trigonal GeBi3SbTe7 (P3m1) | rVV10 | atomic volume: 34.4 Å3/atom
monoclinic NbNiGe2Si2 (C2) | DFT (PBEsol) | atomic volume: 14.6 Å3/atom